Calculated properties

Calculations on an O atom (neighbours Ga at 1.81 Å (which has 3 O), Zn at 1.95 Å (4 O), In at 2.05 Å (5 O); 3.09 Å from the defect) at an O vacancy (charge +1; the missing O was bonded to 1 In, 2 Ga and 1 Zn; nearest metals Ga at 1.8 Å, Zn at 2.1 Å, In at 2.3 Å, Ga at 2.3 Å and Ga at 3.4 Å) in amorphous-phase InGaZnO4 with HSE06 on r2SCAN geometries (remark: not checked against measurements; a learned potential made the glass; it may ionize in a larger cell; this form is never the stable one in HSE06) yield an isotropic component of the ¹⁷O hyperfine tensor of -58.2 MHz, a ¹⁷O hyperfine tensor eigenvalue closest to zero of -49.4 MHz, a ¹⁷O hyperfine tensor eigenvalue of second-largest magnitude of -50.0 MHz and a principal ¹⁷O HFCC (largest in magnitude) of -75.0 MHz.